Computed values

Al substituting for C in Rb2CN2 (space group C2/m) (1 in 7) was studied in HSE, where its unit-cell parameter a equals 6.112 Å, its lattice constant b equals 6.033 Å, its length of lattice vector c equals 6.304 Å, its average of the 2 shortest interatomic distances from the doping site equals 1.728 Å and its per-atom volume change ΔV/V$_{0}$ equals 3.740 %.
Within LDA, In substituting for Si in Fe3Al2Si (space group P-3m1) (1 in 9) is found to have an electronic DOS in a window of about ±0.4 eV centered on the Fermi energy of 0.870 states/eV per atom, a degree of spin polarisation around E$_{F}$ of -31.33 %, a net spin magnetic moment per cell of 10.98 Bohr magnetons and a maximum atom-resolved spin moment of 0.852 Bohr magnetons.
Ca2CoMoO6 (space group I4/m) was studied in LDA, where its net spin moment equals 0.30 Bohr magnetons per atom.
Within LDA, the (110) surface of ScTiIrNi (space group F-43m) (6.6 Å film) (remark: doubtful: it includes the strain energy of another functional's geometry) is found to have a surface energy γ of 2.03 J m-2.
TiRhCoSn(110) (space group F$\bar{4}$3m, #216) (8.7 Å thick layer) was studied in rVV10 (remark: not the ground state), where its net spin moment equals 0.10 Bohr magnetons per atom.
Within HSE06+D3(BJ), HfPt$_{4}$Se$_{10}$ (space group P$\bar{3}$m1, #164) is found to have an electronic DOS in a window of about ±0.4 eV centered on the Fermi energy of 0.084 states/eV per atom.
Hf$_{2}$Nb$_{2}$C$_{3}$ (space group P$\bar{1}$, #2) was studied in r²SCAN, where its unit-cell parameter a equals 3.235 Å, its lattice constant b equals 5.509 Å, its length of lattice vector c equals 5.636 Å, its calculated density equals 10.26 g/cm^3, its average nearest-neighbor distance equals 2.199 Å and its Nb–neighbour distance averaged over the 4 closest atoms equals 2.190 Å.
Within r²SCAN, NbCuTe$_{2}$(010) (space group P2$_{1}$/m, #11) (7.5 Å thick layer) is found to have an E$_{vac}$ − E$_{VBM}$ of 4.70 eV.
Within HSE, CoCu$_{5}$Al$_{4}$(010) (space group C2/m, #12) (7.9 Å thick layer) (remark: doubtful: it includes the strain energy of another functional's geometry) is found to have a surface energy γ of 1.43 J m-2.
Within HISS, the point defect $\mathrm{Vac_{O}}^{0}$ in GdSnO (space group P4/nmm, #129) (cell size N$_{atoms}$ = 24) is found to have a maximum atom-resolved spin moment of 6.968 Bohr magnetons.
Within GGA-PBEsol, BaCuO2 (space group P4/mmm) is found to have an electronic DOS in a window of about ±0.4 eV centered on the Fermi energy of 0.325 states/eV per atom.
Within SevenNet-l3i5 (machine-learned potential), the point defect $\mathrm{Vac_{As}}^{0}$ in Y$_{3}$AsTe$_{2}$ (space group P$\bar{3}$m1, #164) (54-atom supercell, referenced to the pure elements) is found to have a formation energy E$_{f}$ of 3.87 eV.